First-principles data

Task: estimate the PBEsol ΔSCF on r²SCAN+rVV10 geometries result for a surface Hf atom (bonded to 5 O, and to O of the adsorbate; 0.7 Å below the adsorbate-free surface's top heavy atom) beside reacted MoO2Cl2 (split into ClMoO2 (on Hf and O) and Cl (on Hf)) on clean (001)-oriented monoclinic HfO2 surface (coverage = 0.95/nm2) (remark: its lab check passed, but had no case like this; the surface is metastable, as it has a lower form; other products may be lower; less sure for a transition metal in a compound).
Answer: Hf 4f7/2 binding energy shift relative to the substrate peak -0.09 eV